DFT results

[PET-MAD-S 1.6 (machine-learned potential)] Mg3Ga (Pm-3m), (111) surface, 5.0 Å film: surface energy = 0.64 J/m2
[DFT-PBEsol] Ir2Co2PtAl5 (P-1), Si_Al (next to 6 Al, 3 Co, 4 Ir and 1 Pt), 1 in 15: mean density of states in a window of roughly ±0.4 eV centred on EF = 0.344 states/eV per atom
[PET-OMat-S (machine-learned potential)] Mo2P3 (C2/m): formation energy per atom = -0.51 eV per atom
[DFT (r2SCAN)] In2SiO (Fdd2): unit cell dimension a = 7.698 Å, cell parameter along the b axis = 7.699 Å, c-axis lattice parameter = 11.49 Å, theoretical density = 5.338 g/cm3, average nearest-neighbour interatomic distance = 2.337 Å, average distance from Si to its 4 nearest neighbors = 2.561 Å
[HSE12] Mo2Ru3Co2 (P3m1), Ni_Co (site 4 of 4), 25% Ni: mean density of states in a window of roughly ±0.4 eV centred on EF = 0.545 states/eV per atom, spin polarisation of the electronic states near the Fermi level = -6.53 %, net μ_spin per cell = 9.158 Bohr magnetons, maximum local spin moment = 2.384 Bohr magnetons
[HSEsol] Mg4RhNi (P4/mmm), (110) surface, 8.8 Å film (remark: doubtful: it includes the strain energy of another functional's geometry): surface energy = 1.34 J/m2
[WC] Zr2PbO2 (I4/mmm): mean density of states in a window of roughly ±0.4 eV centred on EF = 0.469 states/eV per atom
[DFT-PBEsol] Ti4MoCu3 (P4/mmm), Vac_Cu^0 (next to 6 Cu and 8 Ti), 32-atom cell: mean density of states in a window of roughly ±0.4 eV centred on EF = 1.122 states/eV per atom, spin polarisation of the electronic states near the Fermi level = 3.29 %, maximum local spin moment = 0.564 Bohr magnetons
[hybrid DFT (HSE06)] Ta2Nb10Sn3As (Pmmm), Sb_Sn (next to 12 Nb), 1 in 6: mean density of states in a window of roughly ±0.4 eV centred on EF = 0.726 states/eV per atom
[hybrid DFT (HSE06)] L12 Au3Cu, (3 1 1) facet, 3.6 Å film: calculated energy gap = 0.00 eV; vs expt.: bulk Au3Cu (ordered L1_2, Pm-3m): band gap 0 eV (metallic, no gap)
[MACE-MPA-0+D3(BJ) (machine-learned potential)] In2SeS (Pmn21): formation energy per atom = -0.55 eV per atom
[hybrid DFT (HSE06)] L12 Pt3Sn (Pm-3m), W_Sn, 1 in 8: mean density of states in a window of roughly ±0.4 eV centred on EF = 0.279 states/eV per atom
[DFT (r2SCAN)] ReO3-type WO3, Re_W, 25% Re: unit cell dimension a = 3.784 Å, mean dopant–neighbour distance over the 6 closest atoms = 1.867 Å, per-atom volume change ΔV/V0 = -0.959 %
[HISS] TiCoNiCu, (110) thin film, about 8 Å thick, with Al for the outermost Cu: vacuum work function = 4.59 eV
[LDA+U] RbAmO2F2 (R-3m), (11-20) facet, 6.3 Å film: maximum local spin moment = 3.527 Bohr magnetons
[hybrid DFT (HSE06)] Cd3Hg2Se5 (Cm), Te_Se (site 3 of 5), 1 in 15: calculated largest spacing between adjacent energy levels near the Fermi level = 0.746 eV, calculated HOMO-LUMO gap = 0.746 eV
[DFT (LDA)] Mo4Cr5 (I4/mmm), (1 1 0) facet, 12.6 Å film (remark: doubtful: it includes the strain energy of another functional's geometry): surface energy = 3.20 J/m2
[SCAN+rVV10] TaMoSe2Te2 (P3m1), Vac_Mo^0 (next to 6 Te), 36-atom cell (remark: doubtful): net μ_spin per cell = 4.58 Bohr magnetons, maximum local spin moment = 0.547 Bohr magnetons
[HSE12s] HfPdSi (P21/m), (0 1 0) facet, 5.8 Å film (remark: doubtful: it includes the strain energy of another functional's geometry): surface energy = 2.38 J/m2
[HSEsol] TiTa2W8, (001) thin film, about 14 Å thick (on the ordered crystal's own axes), with Nb for the outermost W: vacuum work function = 3.79 eV
[DFT-PBEsol] Co5Si (P4/mmm): unit cell dimension a = 2.568 Å, c-axis lattice parameter = 9.462 Å, theoretical density = 8.591 g/cm3, average nearest-neighbour interatomic distance = 2.373 Å, shortest nearest-neighbor distance = 2.313 Å
[DFT-PBEsol] Sc2Al3Ge2 (C2/m): mean density of states in a window of roughly ±0.4 eV centred on EF = 0.312 states/eV per atom, Hill-averaged shear modulus GH = 65.03 GPa, E_Hill = 158.0 GPa, VRH Poisson's ratio = 0.215, polycrystalline P-wave velocity = 6.436 km/s, transverse sound velocity vt of the polycrystalline aggregate = 3.879 km/s
[DFT-PBEsol] CrFeRh14 (P4/mmm), Fe_Rh^0 (site 2 of 5), 32-atom cell, from the pure elements: energy of formation = -0.25 eV
[MACE-MPA-0 (machine-learned potential)] Nb4Mn4Ru4AlGa3 (P-43m): bulk modulus K = 212 GPa